1. Mn2CrGa (P4/mmm): r2SCAN meta-GGA mean Bader basin volume (Mn) 13.8 Å³, mean Bader basin volume (Cr) 13.5 Å³, mean Bader basin volume (Ga) 17.0 Å³
2. monoclinic Cs3EuF7 (Cm): r2SCAN meta-GGA magnetisation 0.22 T
3. orthorhombic Ga (elemental gallium) (Cmcm): r2SCAN meta-GGA resistivity times mean free path along worst axis 8.60 ×10⁻¹⁶ Ω m²
4. tetragonal RbAcMo2O8 (P4/nnc): r2SCAN meta-GGA mean Bader charge (Rb) 0.90 e, mean Bader charge (Ac) 2.43 e, mean Bader charge (Mo) 2.72 e, mean Bader charge (O) -1.10 e
5. orthorhombic MgAu2Zn3 (Immm): r2SCAN meta-GGA mean Bader charge (Mg) 1.62 e, mean Bader charge (Au) -1.23 e, mean Bader charge (Zn) 0.28 e
6. rhombohedral BaCa6V4O17 (R-3m): r2SCAN meta-GGA bulk modulus 90 GPa
7. hexagonal YbCdGe (P-62m): r2SCAN meta-GGA elastic constant (C11) 112 GPa, elastic constant (C12) 35.8 GPa, elastic constant (C13) 39.4 GPa, elastic constant (C33) 110 GPa, elastic constant (C44) 46.0 GPa
8. tetragonal Ni15AlSb4 (P4/mmm): r2SCAN meta-GGA electrons per atom (filled shells, Ni 3d) 8.9, band centre from the Fermi level (filled shells, Ni 3d) -2.06 eV, electrons per atom (filled shells, Al 3p) 2.4, band centre from the Fermi level (filled shells, Al 3p) -4.30 eV, electrons per atom (filled shells, Sb 5s) 1.6, band centre from the Fermi level (filled shells, Sb 5s) -11.13 eV
9. tetragonal LiPN2 (P43212): HSE06 hybrid DFT theoretical band gap 5.8 eV
10. monoclinic C6H7N3 (P21/c): r²SCAN+rVV10 mean Bader basin volume (C) 9.3 Å³, mean Bader basin volume (H) 6.1 Å³, mean Bader basin volume (N) 18.4 Å³
11. orthorhombic CaCrO4 (calcium chromate(VI)) (Cmcm): r2SCAN meta-GGA electrons per atom (filled shells, Cr 3d) 3.9, band centre from the valence band top (filled shells, Cr 3d) -3.55 eV, electrons per atom (filled shells, O 2p) 4.8, band centre from the valence band top (filled shells, O 2p) -1.94 eV
12. Zr3Ti3CoAs2 (P-62m): r2SCAN meta-GGA states at the Fermi level 1.01 per eV per atom
13. triclinic Ti2V2O7 (P1): r²SCAN+U mean Bader charge (Ti) 2.31 e, mean Bader charge (V) 1.95 e, mean Bader charge (O) -1.22 e
14. monoclinic Ca5Ag2Sn5 (C2/m): r2SCAN meta-GGA wavelength (dip in reflectance) 720 nm, reflectance (dip in reflectance) 39 %
15. Rb2OsBr6 (I4/mmm): HSE06 hybrid DFT theoretical least direct gap 1.47 eV
16. cubic Ra2LuAmO6 (Fm-3m): r2SCAN meta-GGA mean electron effective mass 10.00 electron masses
17. monoclinic K6Br5Cl (C2/m): r²SCAN+rVV10 volume 34 Å³ per atom
18. hexagonal Sc4AuSnN2 (P-6m2): r2SCAN meta-GGA mean Bader charge (Sc) 1.64 e, mean Bader charge (Au) -1.48 e, mean Bader charge (Sn) -1.10 e, mean Bader charge (N) -2.00 e
19. Mn (I-43m): r2SCAN meta-GGA wavelength (dip in reflectance) 420 nm, reflectance (dip in reflectance) 44 %
20. RhPtSb2 (P-3m1): r2SCAN meta-GGA formation energy -0.5 eV per atom
21. rhombohedral Na3BiCl6 (R-3): r²SCAN+rVV10 shifted to the HSE06 gap refractive index at long wavelengths 1.79, electronic permittivity 3.21, refractive index at 589 nm 1.84, birefringence at long wavelengths 0.042, birefringence at 589 nm 0.046, Abbe number 23
22. C10H20F2N2O2Si2 (P21/c): r²SCAN+rVV10 electron mass (at 15° from c) 11 m_e, electron mass (at 15° from the normal to the bc plane) 16 m_e, electron mass (along b) 18 m_e
23. Ti2Zn3Ga3 (Pmmm): r2SCAN meta-GGA interband ε2 (0.5 eV) 16, interband ε2 (0.75 eV) 12, interband ε2 (1 eV) 13, interband ε2 (1.25 eV) 14, interband ε2 (1.5 eV) 18, interband ε2 (2 eV) 20
24. Ta3V3C (Fd-3m): r2SCAN meta-GGA theoretical band gap 0.0 eV